First-principles data

Calculations on Ba5Te3I4 [C2/m] with DFT (r2SCAN) yield an E_f of -2.04 eV per atom.